Computed values

We ran DFT-PBEsol on the θ-CuAl2 (112)[1-10] symmetric tilt grain boundary with Ni replacing Al (1.21 solute atoms per nm²) (remark: not checked against measurements; may include another fault beside the boundary; a lower structure may exist) and found that its segregation energy at the most favourable site relative to the corresponding bulk CuAl2 site, negative if bound is -1.00 eV.